Simulation summary

When the reaction F* + HfCl4 → Cl* + HfFCl3 on F-terminated amorphous Al2O3 (7.2 F nm⁻²) (1.11 nm² supercell, gas pressure 10 Pa) is calculated with transition-state theory on rev-vdW-DF2//r2SCAN+rVV10 (remark: not checked against measurements; one patch of a glass that a learned potential made; other bonds change too; the slab has a lower form), the log10 of the rate constant of desorption of the gaseous product in s⁻¹ (250 °C) is 6.0.
When the reaction O-H* + GaMe3 → O-GaMe2* + CH4 (GaMe3 = trimethylgallium) at a full inhibitor layer of butanethiol (bound by BuSH + OH* → C4H9S* + H2O; 3.3 per nm²), less one molecule per cell, on amorphous HfO2 film surface with an areal OH density of 6.7/nm² (1.19 nm² supercell, gas pressure 10 Pa) is calculated with transition-state theory on r2SCAN+rVV10 (remark: not checked against measurements; one patch of a glass that a learned potential made; with estimated vibrations), the log10 of the rate constant of desorption of the gaseous product in s⁻¹ (250 °C) is 12.2 and the log10 of the reaction probability per collision (250 °C) is -5.0.
We ran transition-state theory on r2SCAN+rVV10 on the reaction C2H5S* + H2 → C2H6S + H* at a full inhibitor layer of diethyl sulfide (bound by Et2S → C2H5S* + C2H5*; 2.2 per nm²) on clean TiN(100) (1.78 nm² supercell, gas pressure 10 Pa) (remark: this method missed its lab check on layers' densities and losses) and found that its log10 of the rate constant of desorption of the gaseous product in s⁻¹ (250 °C) is 6.5 and its log10 of the reaction probability per collision (250 °C) is -13.3.
We ran transition-state theory on HSE06-D3(BJ)//r2SCAN+rVV10 on the reaction [C4H9O3P]H* + Ru(EtCp)2 → [C4H9O3P]Ru(EtCp)* + EtCpH (Ru(EtCp)2 = bis(ethylcyclopentadienyl)ruthenium) at a full inhibitor layer of butylphosphonic acid (bound by BuPO3H2 + OH* → PC4H10O3* + H2O; 3.4 per nm²) on amorphous TiO2 with 4.1 OH per nm² (1.46 nm² cell, gas at 10 Pa) (remark: not checked against measurements; one patch of a glass that a learned potential made; with estimated vibrations) and found that its log10 of the rate constant of desorption of the gaseous product in s⁻¹ (250 °C) is 7.8.
When the reaction F* + Hf(MeCp)2Me(OMe) → OMe* + Hf(MeCp)2MeF (Hf(MeCp)2Me(OMe) = methoxo(methyl)bis(methylcyclopentadienyl)hafnium) on F-terminated amorphous SiO2 (4.1 F nm⁻²) (1.45 nm² supercell, gas pressure 10 Pa) is calculated with transition-state theory on ωB97M-V//r2SCAN+rVV10 (remark: not checked against measurements; one patch of a glass that a learned potential made; the slab has a lower form), the log10 of the rate constant of desorption of the gaseous product in s⁻¹ (250 °C) is 12.5.
When the reaction [C2H6N]* + HfI4 → I* + [C2H6N]HfI3 at a full inhibitor layer of bis(dimethylamino)dimethylsilane (bound by SiMe2(NMe2)2 → SiC4H12N* + C2H6N*; 1.3 per nm²) on pristine W(110) (1.48 nm² supercell, gas pressure 10 Pa) is calculated with transition-state theory on optB88-vdW//r2SCAN+rVV10 (remark: not checked against measurements; with estimated vibrations), the log10 of the rate constant of desorption of the gaseous product in s⁻¹ (250 °C) is 11.5.
When the reaction [C5H6O2]H* + Hf(OtBu)4 → [C5H6O2]Hf(OtBu)3* + tBuOH (Hf(OtBu)4 = tetrakis(tert-butoxo)hafnium) at a full inhibitor layer of acetylacetone (enol) (bound by Hacac → C5H7O2* + ½ H2; 2.5 per nm²) on pristine Ru(0001) (1.57 nm² supercell, gas pressure 10 Pa) is calculated with transition-state theory on optB88-vdW//r2SCAN+rVV10 (remark: not checked against measurements; with estimated vibrations), the log10 of the rate constant of desorption of the gaseous product in s⁻¹ (250 °C) is 6.9 and the log10 of the reaction probability per collision (250 °C) is -4.6.
We ran transition-state theory on ωB97M-V//r2SCAN+rVV10 on the reaction Ru(dmbd)(CO)3 → Ru(dmbd)(CO)2* + CO (Ru(dmbd)(CO)3 = tricarbonyl(2,3-dimethylbutadiene)ruthenium) on Si(110), with one H on each top Si atom (1.25 nm² cell, gas at 10 Pa) (remark: not checked against measurements) and found that its log10 of the rate constant of desorption of the gaseous product in s⁻¹ (250 °C) is 12.9.
When the reaction Ru(PhEt)(Et-chd) → Ru(PhEt)* + Et-chd (Ru(PhEt)(Et-chd) = (1-ethyl-1,4-cyclohexadiene)(ethylbenzene)ruthenium) on amorphous Si3N4 slab terminated by F (4.3 per nm²) and NH (4.3 per nm²) (1.16 nm² supercell, gas pressure 10 Pa) is calculated with transition-state theory on ωB97M-V//r2SCAN+rVV10 (remark: not checked against measurements; its edge-sharing tetrahedra may be unusually reactive; one patch of a glass that a learned potential made; the slab has a lower form), the log10 of the rate constant of desorption of the gaseous product in s⁻¹ (250 °C) is 12.6.
When the reaction C6H9* + H2O → hexyne + OH* at a full inhibitor layer of 3-hexyne (bound by hexyne → C6H9* + H*; 2.6 per nm²) on bare C54-TiSi2(001) (1.57 nm² cell, gas at 10 Pa) is calculated with transition-state theory on r2SCAN+rVV10 (remark: this method missed its lab check on layers' densities and losses; the slab has a lower form; with estimated vibrations), the log10 of the rate constant of desorption of the gaseous product in s⁻¹ (250 °C) is 3.6 and the log10 of the reaction probability per collision (250 °C) is -6.6.
When the reaction [C4H10O3P]H* + Hf(NMe2)4 → [C4H10O3P]Hf(NMe2)3* + HNMe2 (Hf(NMe2)4 = tetrakis(dimethylamido)hafnium) at a full inhibitor layer of butylphosphonic acid (bound by BuPO3H2 + OH* → PC4H10O3* + H2O; 4.5 per nm²), less one molecule per cell, on hydroxylated monoclinic ZrO2 (-111) surface with a bridging OH density of 4.5 nm⁻² (1.33 nm² supercell, gas pressure 10 Pa) is calculated with transition-state theory on HSE06-D3(BJ)//r2SCAN+rVV10 (remark: not checked against measurements; a chelated product may be lower; the reference layer relaxed to a lower form; with estimated vibrations), the log10 of the rate constant of desorption of the gaseous product in s⁻¹ (250 °C) is 8.8.
We ran transition-state theory on rev-vdW-DF2//r2SCAN+rVV10 on the reaction [CH3S]* + Ru(tmm)(CO)3 → [CH3S]Ru(tmm)(CO)2* + CO (Ru(tmm)(CO)3 = tricarbonyl(trimethylenemethane)ruthenium) at a full inhibitor layer of methanethiol (bound by MeSH → CH3S* + ½ H2; 6.1 per nm²), less one molecule per cell, on bare Cu(111) (1.48 nm² cell, gas at 10 Pa) (remark: not checked against measurements; the separated products may be too high; with estimated vibrations) and found that its log10 of the rate constant of desorption of the gaseous product in s⁻¹ (250 °C) is 7.2.